Simulation summary

Within r²SCAN, PbSi7 [Pm] is found to have a modulus of rigidity (Hill average) of 52.38 GPa, an aggregate Young's modulus Y (VRH) of 129.4 GPa, a Poisson's ratio (Voigt–Reuss–Hill average) of 0.236, a vL (polycrystal) of 6.321 km s⁻¹, a transverse wave speed cT in a polycrystalline solid of 3.717 km s⁻¹ and a Debye temperature from elastic constants of 437.0 K.
Mg2CdZn3O6 [Cm] (-0.75% uniaxial strain along [001]) was studied in vdW-DF-cx, where its me* equals 0.20 m_0.
A two-dimensional crystal of WSe2 was studied in GGA-PBE, where its theoretical Eg^dir equals 1.553 eV.
GeSi3C3Sn [Pm] was studied in PBE+D3(BJ), where its DOS near EF (about ±0.2 eV) equals 0.104 states/eV per atom.